First-principles data

triclinic K3ZnF6 in P-1, +1.5% equibiaxial strain in (001) | HSE06 (remark: doubtful: a missing or small moment may come from starting with too little spin, or none) | N(E) within ~0.2 eV of EF 0.561 states/eV per atom
trigonal TiVCSi in P-3m1 | rMS-RPBEl | N(E) within ~0.2 eV of EF 0.412 states/eV per atom
MgTiAuAg in F-43m | TM | N(E) within ~0.2 eV of EF 0.580 states/eV per atom | average Fermi velocity 3.756 10⁵ m/s
hexagonal W2Ru3Ir3 in P-6m2 | HSE06 | N(E) within ~0.2 eV of EF 0.291 states/eV per atom